Q: What does DFT (r2SCAN) give for ruthenium-99 Mössbauer spectra of GaLaRu (Pnma)?
A: The chemical isomer shift of Ru relative to ruthenium metal is -0.32 mm/s, the eQV_zz(Ru) is 0.74 mm/s, the zz component of the Ru electric-field-gradient tensor in its principal axis system is 9.52 ×10²¹ V/m² and the quadrupole asymmetry parameter for ruthenium is 0.36.

Q: What does DFT (r2SCAN) give for Ba3In2WO9 (Immm)?
A: The distance to the convex hull is 0.0 meV atom⁻¹, the cohesive energy E_c is 5.58 eV atom⁻¹, the density is 7.42 g/cm3 and the ΔH_f (incl. SOC) is -2.611 eV atom⁻¹.

Q: What does DFT (r2SCAN) give for CuLaP₂ (Fmm2)?
A: The DOS(E_F) is 0.20 per eV per atom.

Task: estimate the r2SCAN+rVV10 result for C20H16Cl2N2O4Zn2 (P-1).
Answer: N 2p orbital occupancy per atom 3.7, N 2p-band center vs. VBM (occupied states) -4.05 eV, H 1s orbital occupancy per atom 0.7, H 1s-band center vs. VBM (occupied states) -4.86 eV, Zn 3d orbital occupancy per atom 10 and Zn 3d-band center vs. VBM (occupied states) -4.16 eV

Q: What does hybrid DFT (HSE06) give for In₂N₂Sr (P6₃/mmc)?
A: The calculated direct gap E_g^dir is 1.11 eV and the calculated E_g^SOC is 1.11 eV.

Q: What does r2SCAN+rVV10 give for C₁₃H₁₂O₂S₂ (P2₁)?
A: The average electron effective mass is 11.00 m₀.

Q: What does DFT (r2SCAN) give for La2Pd2Zn3 (C2/m)?
A: The interband ε_2 at 0.5 eV is 62, the interband ε_2 at 0.75 eV is 49, the interband ε_2 at 1 eV is 38, the interband ε_2 at 1.25 eV is 32, the interband ε_2 at 1.5 eV is 26 and the interband ε_2 at 2 eV is 18.

Q: What does r2SCAN+U give for Br₆PuRbTl₂ (P2₁/c)?
A: The shortest Pu–Br distance is 2.88 Å, the shortest Tl–Br distance is 3.26 Å and the shortest Rb–Br distance is 3.35 Å.

Q: What does r2SCAN+rVV10 give for AsInSe₃ (Cmc2₁)?
A: The linear pressure coefficient of E_g is -43.9 meV/GPa, the calculated volume deformation potential of the band gap a_V is 1.39 eV, the calculated hydrostatic deformation potential of the lowest direct gap (dE/d ln V) is 2.26 eV and the K is 31.6 GPa.

Task: estimate the DFT (r2SCAN) result for In₂Y₃Zn₃ (Cmcm).
Answer: calculated bandgap 0.0 eV

Task: estimate the DFT (r2SCAN) result for In₂IrPd (Fm3̄m).
Answer: Ir 5d orbital occupancy per atom 8.3, centroid of the occupied Ir 5d PDOS (E_F = 0) -2.52 eV, Pd 4d orbital occupancy per atom 9.4, centroid of the occupied Pd 4d PDOS (E_F = 0) -3.38 eV, In 5s orbital occupancy per atom 1.0 and centroid of the occupied In 5s PDOS (E_F = 0) -7.02 eV

Task: estimate the DFT (r2SCAN) result for AgSb3S6 (P21/m).
Answer: DOS(E_F) 0.42 per eV per atom